Calculated properties

Within DFT (r2SCAN), FePd2 (Immm) is found to have a mean Bader charge (Fe) of 0.76 e and a mean Bader charge (Pd) of -0.38 e. Within r2SCAN+rVV10, RbNaPdSb2 (Cmcm, orthorhombic) is found to have a mean Bader charge (Rb) of 0.74 e, a mean Bader charge (Na) of 0.82 e, a mean Bader charge (Pd) of -0.45 e and a mean Bader charge (Sb) of -0.55 e. Hf3Ti3NiSb2 (P-62m) was studied in DFT (r2SCAN), where its mean Bader charge (Hf) equals 1.02 e, its mean Bader charge (Ti) equals 0.94 e, its mean Bader charge (Ni) equals -2.29 e and its mean Bader charge (Sb) equals -1.79 e. Within DFT (r2SCAN), CaLaMg4Pt2 (Amm2, orthorhombic) is found to have a mean Bader charge (Ca) of 1.33 e, a mean Bader charge (La) of 1.22 e, a mean Bader charge (Mg) of 1.05 e and a mean Bader charge (Pt) of -3.38 e.